First-principles data

## hydroxylated (0001) slab of hexagonal La2O3 (OH coverage: 10.0 nm⁻²), surface O atom (bonded to 3 La, and to Hf of the adsorbate; 1.0 Å below the adsorbate-free surface's top heavy atom) beside the adsorbed product of the step O-Hf(C5H5)(NMe2)2* + H2O → O-Hf(C5H5)(NMe2)(OH)* + HNMe2 (earlier: HfCp(NMe2)3 binds at O-H and loses NMe2 as HNMe2), surface concentration Γ = 0.83 nm⁻²
PBEsol ΔSCF on r²SCAN+rVV10 geometries results
remark: its lab check passed, but had no case like this; one of several forms of this termination; the surface is metastable, as it has a lower form; the product may have lower forms; a little less sure, as it converged slowly
O 1s core-level binding energy (CLBE, from the surface's pre-adsorption vacuum level, aligned to one measured peak): 532.82 eV